Calculated properties

a free-standing (101) film of 8 cation layers cut from polar orthorhombic (Pca21) ZrO2, polar axis c, with 5 H2O taken up on each face per 37 Å² cell; r2SCAN+rVV10 (remark: not checked against measurements; includes the effect of the field from its faces' net charge; it may have no barrier to the lower form; only metastable); surface excess energy per unit area relative to the parent crystal and gaseous H₂O at 0 K, averaged over both sides: -0.582 J m-2; E_form from bulk monoclinic P21/c and free molecular H₂O at 0 K: -133.6 meV per cation; relative energy (vs. this slab's lowest-energy structure found): 37 meV per cation
a free-standing (100) film of 8 cation layers cut from tetragonal (P42/nmc) Hf0.5Zr0.5O2, indexed on a 3.6 × 3.6 × 5.2 Å cell, Hf and Zr in alternate planes, at -1.5% biaxial strain, bare; PBEsol on r2SCAN+rVV10 geometries (remark: not checked against measurements; the film left that phase as it relaxed, and what it became depends on the search); surface excess energy per unit area, averaged over both sides and referenced to the equally strained crystal: 1.215 J m-2; energy relative to the unstrained bulk monoclinic (P21/c) phase: 457.9 meV per cation; absolute difference in E_vac between the top and bottom surfaces: 0.00 eV
a free-standing (101) film of 8 cation layers cut from polar orthorhombic (Pca21) HfO2, polar axis c, with 1 H2O taken up on each face per 36 Å² cell; r2SCAN+rVV10 (remark: not checked against measurements; includes the effect of the field from its faces' net charge; it may have no barrier to the lower form; only metastable); surface excess energy per unit area relative to the parent crystal and gaseous H₂O at 0 K, averaged over both sides: 1.242 J m-2; E_form from bulk monoclinic P21/c and free molecular H₂O at 0 K: 397.6 meV per cation; relative energy (vs. this slab's lowest-energy structure found): 22 meV per cation